DFT results

HSE06 ΔSCF on r2SCAN+rVV10 geometries gives an O atom (in C3H9HfO3; bonded to C and Hf, and to Si of the surface) of reacted Hf(OMe)4 (split into C3H9HfO3 (on O and Si) and CH3O (on Si)) on dried amorphous SiO2 surface with strained, exposed Si and a free OH density of 1.4 nm⁻² (coverage = 0.69/nm2) (remark: its lab check passed, but had no case like this; one small patch, and a learned potential made the glass; the surface is metastable, as it has a lower form; other products may be lower) a core-level O 1s binding energy (from the vacuum level of the adsorbate-free surface, calibrated to one measured line) of 539.11 eV and a core-level O 1s binding-energy shift (relative to the substrate's own line) of 0.95 eV.
PBEsol ΔSCF on r2SCAN+rVV10 geometries predicts that an O atom (in CHO2; bonded to C, and to Hf of the surface) of reacted HCOOH (split into CHO2 (on Hf) and H (on O)) on hydroxylated monoclinic HfO2(-111), with 2.3 terminal OH, 2.3 bridging OH and 2.3 H2O per nm² (coverage 0.76 per nm²) (remark: its lab check passed, but had no case like this; other products may be lower) has a core-level O 1s binding energy (from the vacuum level of the adsorbate-free surface, calibrated to one measured line) of 537.00 eV and a core-level O 1s binding-energy shift (relative to the substrate's own line) of 2.11 eV.
PBEsol ΔSCF on r2SCAN+rVV10 geometries predicts that an O atom (bonded to H and C; donating an H bond to O) of intact adsorbed hexafluoroacetylacetone (enol) on clean α-Al2O3(0001) (coverage = 0.73/nm2) (remark: its lab check passed, but had no case like this; at best metastable, as a reacted form is lower; a bond of the surface opens) has a core-level O 1s binding energy (from the vacuum level of the adsorbate-free surface, calibrated to one measured line) of 538.69 eV and a core-level O 1s binding-energy shift (relative to the substrate's own line) of 3.22 eV.